Calculated properties

When Rb3BO3 (R-3c) is calculated with HSE06 hybrid DFT, the theoretical least direct gap is 3.23 eV and the theoretical band gap with spin-orbit coupling is 3.23 eV.

We ran HSE06 hybrid DFT on Ca3Y4F18 (I-43m, cubic) and found that its theoretical band gap is 9.72 eV.

We ran r2SCAN meta-GGA on Lu17Al15O48 (P-1) and found that its volume is 10.1 Å³ per atom.

We ran r2SCAN meta-GGA on a neutral vacancy on the N sublattice (V_N) in Zr3GaN (Cmcm, orthorhombic) (nitrogen-rich environment) and found that its formation energy is 4.90 eV.

When LiTiSi (P63/mmc, hexagonal) is calculated with r2SCAN meta-GGA, the formation energy is -0.40 eV per atom.

We ran r2SCANh on Zn15PtSn8O32 (C2/m, monoclinic) and found that its formation energy is -1.66 eV per atom.

We ran r2SCAN+rVV10 on NdOBr (P4/nmm, tetragonal) and found that its bulk modulus is 51 GPa.

When double perovskite La2MgTiO6 is calculated with r2SCAN meta-GGA, the theoretical least direct gap is 3.68 eV.

When Ba2W3S8 (P321, trigonal) is calculated with r2SCAN+rVV10, the bulk modulus is 45 GPa.

We ran r2SCAN meta-GGA on Rh3Al2S (I4/mmm, tetragonal) and found that its shear modulus is 40 GPa and its Young's modulus is 100 GPa.

When CsCo6Ge8 (P6/mmm, hexagonal) is calculated with r2SCAN meta-GGA, the bulk modulus is 56 GPa.

When the Heusler Rh2MnSn(110) surface is calculated with RPBE, the adsorption energy of N by RPBE is 0.31 eV, the adsorption energy of O by RPBE is 0.54 eV and the adsorption energy of N less that of O by RPBE is -0.23 eV.

When Ac3O3(BO3) (Cmc21, orthorhombic) is calculated with HSE06 hybrid DFT, the theoretical least direct gap is 3.84 eV and the theoretical band gap with spin-orbit coupling is 3.84 eV.

When the ordered Hf1.5Zr2.5N(021) surface (Ibam, orthorhombic) is calculated with r2SCAN meta-GGA, the surface energy is 1.57 J/m².

When the Sn3BN3(10-10) surface (P63/m, hexagonal) is calculated with r2SCAN meta-GGA, the surface energy is 0.41 J/m².

When TlSc3S5 (P21/m, monoclinic) is calculated with r2SCAN meta-GGA, the bulk modulus is 44 GPa.